Relaxed structures from a DFT study of S on O's site in Ga2O3 (C2/m); on the O site with 3 Ga at 1.84 to 1.94 Å

They can include metastable forms, forms that only their symmetry keeps from distorting, and reference structures, such as a clean host or a free molecule. Many lattices were held, and may come from another functional. Learned potentials proposed many of the starting structures, and made any amorphous part.

A supercell with the defect (68 Ga, 101 O and 1 S atoms, charge +4), relaxed in r2SCAN:
170
Lattice="-3.3507 -4.5598 -11.2842 -1.3888 -12.1593 5.641 -10.8679 6.0797 -5.6454" pbc="T T T"
Ga -13.519 1.529 -15.256
Ga -13.54 -1.503 -15.246
O -13.008 -4.569 -13.506
O -13.032 -1.528 -13.496
O -13.045 1.507 -13.495
Ga -10.165 -3.032 -12.944
Ga -10.126 0.02 -12.944
O -9.197 -4.578 -12.644
O -9.155 -1.518 -12.635
Ga -13.417 -6.071 -12.332
Ga -13.343 -3.062 -12.343
Ga -13.275 -0.02 -12.323
O -5.345 -4.478 -11.736
O -11.518 -6.091 -11.624
O -11.496 -3.038 -11.642
O -11.458 -0.001 -11.636
O -7.408 -6.123 -11.108
O -13.611 -7.607 -10.934
O -13.578 -4.567 -10.946
O -13.533 -1.55 -10.926
Ga -5.375 -6.055 -10.757
O -7.365 -3.203 -10.84
Ga -5.513 -2.845 -10.466
Ga -11.655 1.508 -10.257
Ga -11.685 -10.627 -10.217
Ga -11.737 -7.609 -10.23
Ga -11.728 -4.554 -10.235
Ga -11.645 -1.545 -10.234
Ga -8.916 -6.058 -10.037
O -9.795 -7.612 -9.898
O -9.816 -4.513 -9.937
O -9.735 -1.538 -9.893
O -9.765 1.499 -9.895
O -3.749 -6.052 -9.816
Ga -8.742 -9.097 -9.573
Ga -8.749 -3.047 -9.577
Ga -8.747 -0.01 -9.623
O -12.031 -12.137 -9.057
O -12.057 -9.114 -9.068
O -12.051 -6.082 -9.091
O -12.048 -3.045 -9.079
O -5.926 -1.524 -9.137
O -12.041 -0.014 -9.104
O -12.02 3.035 -9.117
O -5.99 -7.288 -8.64
S -6.4 -5.75 -8.616
O -7.952 -5.796 -8.324
O -8.273 -12.105 -7.898
O -8.263 -9.051 -7.794
O -8.23 -3.057 -7.806
O -8.267 0.008 -7.848
Ga -11.533 -0.046 -7.352
Ga -11.491 2.994 -7.384
Ga -5.478 -10.653 -7.338
Ga -11.534 -9.108 -7.318
Ga -11.56 -6.081 -7.335
Ga -11.552 -3.057 -7.321
Ga -5.488 -1.545 -7.347
O -4.447 -12.144 -7.056
O -10.507 -7.574 -7.071
O -10.51 -4.581 -7.089
O -4.455 -3.076 -7.114
O -10.527 -10.614 -7.009
O -4.39 -9.193 -7.049
O -10.536 -1.552 -7.029
O -10.564 1.476 -6.992
Ga -5.29 -7.67 -6.885
O -10.627 4.558 -6.944
Ga -8.658 -13.608 -6.793
O -4.307 -6.135 -6.809
Ga -5.295 -4.621 -6.809
Ga -8.635 -10.64 -6.691
Ga -2.5 -3.04 -6.712
Ga -8.639 -1.482 -6.678
Ga -8.652 1.516 -6.668
Ga -8.719 -7.725 -6.484
Ga -8.711 -4.426 -6.534
O -6.786 -13.618 -6.107
O -6.775 -10.599 -5.991
O -12.872 -9.116 -6.026
O -12.897 -6.091 -6.049
O -6.769 -1.531 -5.988
O -6.78 1.539 -5.976
O -6.823 -7.54 -5.897
O -6.836 -4.566 -5.852
O -8.863 -6.074 -5.369
O -8.815 -12.166 -5.314
O -2.679 -4.541 -5.289
O -2.699 -1.541 -5.34
O -8.839 0.021 -5.281
O -8.862 3.063 -5.256
O -8.835 -9.149 -5.204
O -8.85 -2.998 -5.234
Ga -13.067 -7.611 -4.661
Ga -6.958 -12.098 -4.594
Ga -6.936 0.03 -4.597
Ga -6.955 3.059 -4.567
Ga -6.956 -9.115 -4.485
Ga -6.971 -6.069 -4.457
Ga -6.959 -3.015 -4.514
O -5.121 -15.232 -4.257
O -5.063 -12.155 -4.309
O -5.036 -9.079 -4.322
O -11.156 -7.605 -4.298
O -11.162 -4.547 -4.312
O -5.023 -3.078 -4.309
O -11.19 -1.492 -4.28
O -5.03 0.004 -4.266
O -5.034 -6.075 -4.227
O -11.228 1.552 -4.227
Ga -4.086 -13.683 -4.002
Ga -4.062 -10.632 -4.015
Ga -3.984 -7.593 -3.967
Ga -10.195 -6.072 -3.988
Ga -3.981 -4.572 -3.955
Ga -4.037 -1.526 -4.048
Ga -10.177 0.019 -3.978
Ga -10.202 -9.134 -3.924
Ga -10.211 -3.011 -3.948
O -7.316 -10.636 -3.401
O -7.357 -7.589 -3.366
O -7.36 -4.546 -3.368
O -7.313 -1.489 -3.448
O -7.289 1.535 -3.426
O -3.526 -1.536 -2.276
O -3.59 -13.701 -2.244
O -3.591 -10.655 -2.246
O -9.741 -9.107 -2.162
O -3.551 -7.622 -2.205
O -9.753 -6.082 -2.208
O -3.551 -4.587 -2.182
O -9.698 -3.028 -2.196
O -3.586 1.548 -2.229
Ga -6.889 -1.509 -1.687
Ga -6.826 -10.661 -1.626
Ga -6.833 -7.606 -1.601
Ga -6.853 -4.562 -1.605
O -5.854 -12.203 -1.397
O -5.833 -9.13 -1.386
O -5.834 -6.074 -1.351
O -11.962 -4.533 -1.376
O -5.864 -3.024 -1.379
Ga -3.95 0.011 -1.171
Ga -3.938 -12.176 -1.097
Ga -3.926 -9.15 -1.077
Ga -3.941 -6.129 -1.068
Ga -3.966 -3.061 -1.137
Ga -10.061 -7.588 -1.011
Ga -10.055 -4.55 -1.047
O -2.027 -9.146 -0.387
O -2.028 -6.131 -0.415
O -1.985 -3.112 -0.386
O -8.179 -7.581 -0.322
O -8.196 -4.564 -0.33
O -4.098 -10.656 0.311
O -4.09 -7.597 0.327
O -10.25 -6.079 0.363
O -4.041 -4.488 0.404
Ga -2.163 -4.718 0.882
Ga -2.207 -10.652 0.974
Ga -2.217 -7.639 1.017
O -6.423 -9.094 1.372
O -6.41 -6.03 1.383
Ga -5.429 -10.621 1.615
Ga -5.434 -7.567 1.62
O -2.557 -12.167 2.135
O -2.581 -9.145 2.155
O -2.592 -6.071 2.168
Ga -2.007 -12.132 3.856
Ga -2.06 -9.098 3.899
